Computed values

At the OFR2 level, Sc3Ni2Ag (space group P4/mmm) (-1.2% biaxial strain in the (100) plane) shows a density of states within about 0.2 eV of the Fermi level of 0.704 states/eV per atom.
At the HSE06 level, TaRuFeTl (space group F-43m) shows a bulk modulus of 225 GPa.
According to GW (G0W0@HSE06), As2SO2 (space group P1) (P1 order with 56% unlike pairs) has a calculated band gap of 4.81 eV.
At the HSE06 level, Cd3Zn2S5 (space group I-4m2) shows a calculated smallest direct gap of 2.447 eV and a median energy of the optical transitions of 7.120 eV.